DFT results

With DFT-PBEsol, we obtain for Ga diffusion along the Σ11 (113)[1-10] symmetric tilt grain boundary in fcc Rh (remark: the same calculation in r2SCAN missed its lab check) an energy of substitutional Ga above the most favourable Ga configuration there of 0.00 eV, an energy difference between the substitutional Ga–vacancy pair on Rh sites and the most stable state of Ga there of 1.58 eV and an E(Ga interstitial or interstitialcy) − E(most stable Ga state there) of 2.90 eV.